Computed values

yttrium scandium indium nitride YScIn2N4 (P4mm) / LDA / theoretical E_gap: 0.49 eV
La2Pt2SbAs (C2/m) / GGA-PBEsol / volume: 23.2 Å³/atom
Li3NbSeTe3 (R3m) / r²SCAN / volume: 27.9 Å³/atom
LaSbAs (P-6m2) / SevenNet-l3i5 (machine-learned potential) / volume: 27.9 Å³/atom
KNa5O2S (Cm) / GGA-PBEsol / density: 1.879 g/cm^3 / average nearest-neighbor distance: 2.350 Å / cell parameter a: 6.144 Å / unit cell dimension b: 10.76 Å / lattice constant c: 5.857 Å / angle between the a and c axes of the conventional cell: 95.41 °
yttrium scandium copper germanide YScCu2Ge2 (P3m1) / HSE12s+SOC / theoretical E_gap: 0.00 eV
MgRhCuZn intermetallic (Pmmm) / GGA-PBEsol / incompressibility: 134 GPa
H3SBr (R3m), +3% [1-100] uniaxial strain, lateral dimensions fixed / r2SCAN+D3(BJ) (remark: doubtful: it relaxed to a cell whose proportions differ from the given one's by over 8%) / E_strained − E_unstrained: 1.590 meV/atom / uniaxial stress (tension positive): 1.082 GPa